Q: What does DFT-r2SCAN give for MgCuP₂O₇ (P2₁/c)?
A: The formation energy is -2.30 eV per atom.

Task: estimate the DFT-r2SCAN result for lithium periodate (P2₁/c).
Answer: gap slope with pressure -5.1 meV/GPa, computed gap slope with log volume 0.15 eV, computed least direct gap slope with log volume -0.02 eV and hydrostatic bulk modulus 28.7 GPa